Compound; Symmetry; Theory; Lowest-lying empty 4f level position calculated with r2SCAN + Hubbard U [eV]; r2SCAN+U energy of the highest occupied 4f state [eV]
Bi4 Eu8 H2 O1; I4/mmm; r2SCAN+U, with Eu²⁺ and U = 5 eV; 8.5; -1.5
Eu2RhPd; P21/m; r2SCAN+U, with Eu²⁺ and U = 5 eV; 9.0; -1.2
C1 Eu1 O3; Pmmn; r2SCAN+U, with Eu²⁺ and U = 5 eV; 12.4; 1.6
Eu2Pd5Cu; P4/mmm; r2SCAN+U, with Eu²⁺ and U = 5 eV; 9.3; -0.5